Computed values

Task: estimate the HSE06 result for Hg2Ge2SeS (Fmm2, orthorhombic) (remark: doubtful: it includes the strain energy of another functional's geometry).
Answer: energy relative to the Pmm2 ordering -4.859 meV/atom